The (110) surface plane of zinc-blende InN (10.6 Å film) was studied in revTPSS (remark: doubtful: it includes the strain energy of another functional's geometry), where its E_surf equals 1.39 J m⁻².
The (100) surface of NbVO5 (Pmn21) (9.3 Å film) was studied in DFT-PBE, where its mean nearest-neighbor separation equals 1.745 angstrom, its z_max − z_min of the slab's atomic positions equals 8.495 angstrom and its shortest interatomic distance equals 1.594 angstrom.
The (110) surface plane of CoVSi (F-43m, no. 216) (3.8 Å film) was studied in DFT (LDA), where its workfunction equals 4.64 eV.
Within DFT-PBE, Zn2CdMgO4 (Pm, no. 6) (remark: doubtful) is found to have a mean electronic dielectric constant ε_∞ of 5.086.
A free-standing 2D crystal of FeS (P4/nmm, no. 129) (3 layers) was studied in PBE+D3(BJ) (remark: doubtful), where its energy of cleavage equals 0.54 J m⁻².
Within DFT-PBEsol, RuCuAl2 (Cmme) is found to have a D(E) averaged from about 0.4 eV below to about 0.4 eV above E_F of 0.452 states/eV per atom.
Within DFT-PBE, the (010) surface of Sr3P4 (Fdd2) (12.9 Å film) is found to have an EA of 2.30 eV.
W2MoSi3Ge3 (C2) was studied in DFT-PBEsol, where its formation energy referenced to the C222 phases of W2MoSi6 and W2MoGe6 equals 33.40 meV/atom.
Within DFT-PBEsol, Si2GeSn (P3m1, no. 156) (remark: doubtful) is found to have a D(E) averaged from about 0.2 eV below to about 0.2 eV above E_F of 0.063 states/eV per atom.
HgCd3Te4 (Cm, no. 8) was studied in PET-OMat-S (machine-learned potential), where its volume per atom equals 36.5 Å^3/atom.
Within PET-OMAD-S (machine-learned potential), the (11-20) surface plane of IrRu (P-6m2, no. 187) (8.2 Å film) is found to have an E_surf of 3.50 J m⁻².
Within DFT (LDA), ZrTiN2 (R-3m) is found to have a D(E) averaged from about 0.2 eV below to about 0.2 eV above E_F of 0.377 states/eV per atom.
Within DFT-r2SCAN, Hf2SSe2Te (P3m1, no. 156) (remark: doubtful) is found to have a D(E) averaged from about 0.4 eV below to about 0.4 eV above E_F of 0.123 states/eV per atom.
Cu3InO2 (R-3m, no. 166) was studied in DFT-PBE, where its volume per atom equals 16.6 Å^3/atom.
The (110) surface plane of AlGaAs2 (Pmn2_1, no. 31) (3.6 Å film) was studied in HSE06@PBE, where its EA equals 4.65 eV.
The (101) surface plane of AlTh2 (I4/mcm, no. 140) (4.5 Å film) was studied in DFT-r2SCAN, where its mean nearest-neighbor separation equals 3.053 angstrom, its z_max − z_min of the slab's atomic positions equals 2.908 angstrom and its shortest interatomic distance equals 2.951 angstrom.
A neutral Ge antisite on the Si site (site 4 of 4) in SiGe (P3m1, no. 156) (32-atom cell) was studied in DFT-PBEsol, where its average displacement of first-nearest-neighbor atoms away from the defect site equals 0.034 angstrom and its largest displacement of a host atom equals 0.043 angstrom.
An Al-on-Zn substitution (next to 4 S) in Zn5S2Se2Te (I-4m2, no. 119) (20% Al) was studied in DFT-r2SCAN, where its lattice parameter a equals 4.106 angstrom, its c-axis length equals 27.19 angstrom, its average nearest-neighbor distance at the 4-coordinate dopant site equals 2.353 angstrom and its lattice volume change on a per-atom basis equals 1.980 %.
A neutral Cu-site vacancy in CuAl2 (P-3m1, no. 164) (27-atom cell, Al-rich) was studied in LAK (remark: doubtful: it includes the strain energy of another functional's geometry), where its defect formation energy equals 0.60 eV.
Ni substituting for Ru in TaRuCoAl (P4mm) (1 in 8) was studied in DFT-PBEsol, where its energy of substitution equals 0.66 eV.
Within DFT-PBEsol, the (11-20) surface plane of CuSrSb (P6_3/mmc, no. 194) (4.5 Å film) is found to have an EA of 2.79 eV.
A C-on-N substitution (site 1 of 2) in NbTaN (P31m, no. 157) (1 in 9) was studied in MACE-MPA-0 (machine-learned potential), where its energy of substitution equals 1.14 eV.
Within DFT-PBE, a Ge-on-Si substitution in SnMg2SiN4 (C2, no. 5) (1 in 4) is found to have a calculated maximum gap around the Fermi energy of 2.269 eV and a calculated E_gap (HOMO-LUMO) of 2.269 eV.
Within DFT-PBEsol, an As-on-Se substitution (next to 3 Ge) in a sheet of GeSb2Se4 (1 in 16) is found to have a lattice parameter a of 3.943 angstrom, a geometric thickness (center to center of the outermost atoms) of 10.32 angstrom, an average nearest-neighbor distance at the 3-coordinate dopant site of 2.551 angstrom and a per-atom area change ΔA/A_0 of -0.244 %.